DFT results

At the r²SCAN+rVV10 level, CaSn2Bi (P4/mmm) shows a nearest neighbours (Ca–Bi) of 3.31 Å and a nearest neighbours (Sn–Sn) of 3.31 Å.
At the r²SCAN level, Ga3InPd (P21/m, no. 11) shows a nearest neighbours (Pd–Ga) of 2.51 Å, a nearest neighbours (Ga–Ga) of 2.57 Å and a nearest neighbours (Pd–In) of 2.82 Å.
At the r²SCAN level, Ba5Ge3F (I4/mcm, no. 140) shows a nearest neighbours (Ge–Ge) of 2.53 Å, a nearest neighbours (Ba–F) of 2.65 Å and a nearest neighbours (Ba–Ge) of 3.47 Å.
According to r²SCAN, BaNaClF2 (P4mm, no. 99) has a nearest neighbours (Na–F) of 2.27 Å, a nearest neighbours (Ba–F) of 2.56 Å and a nearest neighbours (Na–Cl) of 2.74 Å.